First-principles data

ordered SrS0.2Se0.8 (#139), P = 4 GPa / DD-r2SCANH / calculated smallest direct gap 3.731 eV
MgTiO3 (#12) / evGW@r2SCAN / calculated smallest direct gap 7.825 eV; vs measured: MgTiO3 (R-3): band gap = 3.7 eV (298 K)
ordered Ba0.8Sr0.2O (#87), [110]–[001] shear strain: +3.38% / HSE06 / calculated smallest direct gap 3.486 eV
CuI (#12) / SCAN0 / calculated smallest direct gap 4.043 eV; vs measured: CuI (sphalerite, F-43m): band gap = 3.06 eV (298 K)
ordered Sc0.8Ga0.2N (#71) / HSE06 / calculated smallest direct gap 1.894 eV
SrPbS2O8 (#164) / RS-DDH / calculated smallest direct gap 7.351 eV
B3 BeTe, uniaxial [001] strain of -0.5% / HSE06 / calculated smallest direct gap 4.465 eV; vs measured: unstrained BeTe (F-43m): smallest direct gap = 4.2 eV
ordered Cd0.2Hg0.8Te (#82) / B1WC / calculated smallest direct gap 0.353 eV; vs measured: Cd0.2Hg0.8Te (alloy, F-43m): band gap = 0.16 eV (298 K, optical absorption)